Simulation summary

| Compound | Space group | System | Theory | Remark | Result | expt. |
|---|---|---|---|---|---|---|
| orthorhombic In₂SbPS₆ | Pmn2₁ | - | DFT-r2SCAN | doubtful | mean electronic relative permittivity 7.460; long-wavelength refractive index (mean over directions) 2.731 | - |
| trigonal YGa₄AlAs₆ | P3m1 | - | DFT-r2SCAN | doubtful | mean electronic relative permittivity 10.46; long-wavelength refractive index (mean over directions) 3.234 | - |
| enargite-type copper thiophosphate | - | biaxially strained by +0.8% in the (001) plane | r2SCAN+D4 | - | mean electronic relative permittivity 8.643; long-wavelength refractive index (mean over directions) 2.940 | - |
| rhombohedral BaSr₂Sc₄O₉ | R3̄m | - | DFT-PBEsol | - | mean electronic relative permittivity 4.525; long-wavelength refractive index (mean over directions) 2.127; birefringence (extraordinary less ordinary index) 0.074 | - |
| θ-aluminum oxide | C2/m | biaxially strained by +1% in the (001) plane | r2SCAN+D4 | - | mean electronic relative permittivity 2.978; long-wavelength refractive index (mean over directions) 1.726 | unstrained Al2O3 (R-3c): electronic permittivity 3.1 (single crystal, 300 K); unstrained Al2O3 (phase not stated): refractive index 1.768 (single crystal, at 589.3 nm, 300 K) |
| orthorhombic PbTi₂SnO₆ | Amm2 | - | DFT-PBEsol | doubtful | mean electronic relative permittivity 6.716; long-wavelength refractive index (mean over directions) 2.591 | - |
| monoclinic KSbO₂ | C2/c | - | DFT-PBEsol | - | mean electronic relative permittivity 3.886; long-wavelength refractive index (mean over directions) 1.971 | - |
| CsRbHOCl | P1 | - | DFT (LDA) | - | mean electronic relative permittivity 2.570; long-wavelength refractive index (mean over directions) 1.603 | - |
| tetragonal ordered In₀.₆Al₀.₄P | I4̄m2 | biaxially strained by +2% in the (001) plane | DFT-PBEsol | doubtful | mean electronic relative permittivity 10.07; long-wavelength refractive index (mean over directions) 3.173 | - |
| rhombohedral SrCdSn₂O₆ | R3 | - | r2SCAN+D3(BJ)-ATM | - | mean electronic relative permittivity 3.957; long-wavelength refractive index (mean over directions) 1.989; birefringence (extraordinary less ordinary index) -0.055 | - |
| rhombohedral BeCd₂ZnTe₄ | R3m | - | SG4 | doubtful | mean electronic relative permittivity 8.767; long-wavelength refractive index (mean over directions) 2.961 | - |
| InHBr | C2/m | - | AM05 | - | mean electronic relative permittivity 4.694; long-wavelength refractive index (mean over directions) 2.167 | - |
| CaFe2O4-type strontium scandate | - | - | r2SCAN+D3(BJ)-ATM | - | mean electronic relative permittivity 4.186; long-wavelength refractive index (mean over directions) 2.046 | - |
| orthorhombic K₂PdS₂ | Cmc2₁ | - | DFT-PBEsol | - | mean electronic relative permittivity 5.614; long-wavelength refractive index (mean over directions) 2.369 | - |
| orthorhombic Li₂PbGeSe₂S₂ | Fmm2 | - | DFT-PBEsol | - | mean electronic relative permittivity 9.045; long-wavelength refractive index (mean over directions) 3.007 | - |
| monoclinic AgAlSe₂O₈ | C2/m | - | r2SCAN+D3(BJ) | - | mean electronic relative permittivity 3.102; long-wavelength refractive index (mean over directions) 1.761 | - |
| ZnSe | P3m1 | +3% biaxial strain in the (0001) plane | DFT-PBEsol | doubtful | mean electronic relative permittivity 7.491; long-wavelength refractive index (mean over directions) 2.737 | unstrained ZnSe (cubic, F-43m): electronic permittivity 5.9; unstrained ZnSe (phase not stated): refractive index 2.39 (single crystal, at 10600 nm, cubic) |
| monoclinic Sr₂PbS₄ | P2₁/m | at the lattice parameters of Sr₂GeS₄ | DFT-r2SCAN | doubtful | mean electronic relative permittivity 5.766; long-wavelength refractive index (mean over directions) 2.401 | - |
| monoclinic SrGeSe₂ | Cm | - | DFT-PBEsol | doubtful | mean electronic relative permittivity 10.75; long-wavelength refractive index (mean over directions) 3.278 | - |
| rhombohedral HgCd₃S₃Se | R3m | - | DFT-r2SCAN | doubtful | mean electronic relative permittivity 6.869; long-wavelength refractive index (mean over directions) 2.621 | - |
| Ac2NSeI | C2/m | - | DFT-r2SCAN | - | mean electronic relative permittivity 5.458; long-wavelength refractive index (mean over directions) 2.336 | - |
| tetragonal NaLiCuPS₄ | I4̄ | - | DFT-PBEsol | - | mean electronic relative permittivity 5.708; long-wavelength refractive index (mean over directions) 2.389 | - |
| tetragonal GaBP₂ | P4̄m2 | - | EV93 | doubtful | mean electronic relative permittivity 9.918; long-wavelength refractive index (mean over directions) 3.149 | - |
| triclinic CsRbH₂Se₂ | P1 | - | DFT-r2SCAN | - | mean electronic relative permittivity 2.849; long-wavelength refractive index (mean over directions) 1.688 | - |